Computed values

CuRu3O12 [R3c, #161]
functional: r2SCAN
energy of the first peak relative to the first inflection point: 2.6 eV

(SF3)(BF4) [Pnma], element: S, hole: whole
functional: r2SCAN
energy of the first peak relative to the first inflection point: 0.5 eV